Computed values

Crystal; Symmetry; Case; Method; Mean NN distance [Å]; Mean bond length between the Al site and its 4 nearest neighbours [Å]
Al3As2Sb; Cmc21, no. 36; keeping the Ga3As2Sb lattice; r2SCAN meta-GGA; 2.484; 2.524